| formula | space group | system | experiment | theory | remark | result |
|---|---|---|---|---|---|---|
| trigonal CuSbCl2I2 | P3m1 | under 1 GPa pressure | - | PBE+D3+U | - | atomic volume 27.5 Å³/atom |
| ErMn2In2Al8 | Cmcm | - | - | PBE | - | unit cell dimension a 9.144 Å; unit-cell edge length b 10.81 Å; lattice parameter c 9.074 Å |
| tetragonal TiSi3O8 | P-4m2 | - | - | r²SCAN | - | computed direct band gap 4.793 eV |
| cubic Pt7Ag | Fm-3m | - | - | PBEsol | - | Poisson's ratio ν_H in the Hill approximation 0.360; polycrystalline longitudinal elastic wave velocity v_l 4.311 km/s; transverse elastic wave velocity in the polycrystal 2.017 km/s; elastic-constant Debye temperature T_D 273.2 K |
| orthorhombic Si7C | Amm2 | -3.6% biaxial strain parallel to (001), zero out-of-plane strain | - | MS2 | - | D(E) averaged from about 0.2 eV below to about 0.2 eV above E_F 0.058 states/eV per atom |
| BaSn2PAs | P4mm | on the lattice of BaZn2PAs | - | r²SCAN | - | D(E) averaged from about 0.2 eV below to about 0.2 eV above E_F 0.755 states/eV per atom |
| PdIn | P-3m1 | - | - | PBE | doubtful | ⟨v_F⟩ 5.720 10⁵ m/s |
| tetragonal VW4Si10 | I4/mmm | (100)-plane biaxial strain: +2% | - | PBEsol | - | D(E) averaged from about 0.4 eV below to about 0.4 eV above E_F 0.220 states/eV per atom |
| trigonal CaGa2Si2O8 | P-3c1 | - | - | vdW-DF-cx | doubtful: it includes the strain energy of another functional's geometry | formation enthalpy -2.57 eV per atom |
| body-centered tetragonal tin | I4/mmm | (110)-plane biaxial strain: -2.4% | unstrained Sn (α (gray tin)): band gap 0.0 eV | PBEsol | - | computed band gap E_g 0.00 eV |
| tetragonal SbGaP2 | P-4m2 | - | - | revPBE | - | atomic volume 26.7 Å³/atom |
| orthorhombic BaCaTi2O6 | Amm2 | - | - | PBEsol | - | hole effective mass (harmonic mean over directions) 1.304 m_e |
| orthorhombic WMo2CoB3 | Cmcm | - | - | PBE | - | formation enthalpy -0.49 eV per atom |
| MnTe | Cmc21 | +1.5% uniaxial strain along [010] | - | PBEsol | - | magnetic moment per atom 0.00 μB per atom |
| monoclinic MgCdZn2S4 | Pm | (001)-plane biaxial strain: -1.5% | - | PBE | - | unit cell dimension a 5.529 Å; unit-cell edge length b 3.908 Å; lattice parameter c 8.095 Å; density 3.757 g/cm3; nearest-neighbor distance averaged over all atoms 2.385 Å; shortest Cd–neighbor distance in the first coordination shell 2.534 Å |
| Ca3In | Fm-3m | +2% biaxial strain in the (001) plane, other dimensions held | - | SCAN | - | D(E) averaged from about 0.2 eV below to about 0.2 eV above E_F 0.688 states/eV per atom; ⟨v_F⟩ 4.439 10⁵ m/s |